hexagonal CuZnGa (space group P-62m) by PBEsol → ρ(300 K) 12 micro-ohm cm
orthorhombic Na3BaCa2P2Sb (space group Amm2) by r2SCAN+D4 (remark: doubtful) → average ε_∞ 7.660, n_∞ (orientational average) 2.768